Q: What does PET-MAD-S 1.6 (machine-learned potential) give for Sr4Cu4AsPBi2 [P-6m2]?
A: The formation energy is -0.75 eV atom⁻¹.

Q: What does WC give for Hg3Ru2Y [P6/mmm, no. 191] (with the lattice vectors of YRu2Zn3)?
A: The near-Fermi-level density of states (DOS, window half-width ≈ 0.2 eV) is 1.153 states/eV per atom and the maximum local spin moment is 0.000 Bohr magnetons.